First-principles data

Calculations on Nb$_2$La$_5$O$_{12}$ (C2/m, No. 12) with PBEsol yield a Hill-averaged shear modulus G$_H$ of 55.30 GPa, an E$_{Hill}$ of 146.9 GPa, a ν (Hill average) of 0.329, an aggregate compressional wave velocity V$_P$ of 5.935 km/s, an isotropic aggregate V$_S$ of 2.998 km/s and an elastic-constant Debye temperature T$_D$ of 403.7 K.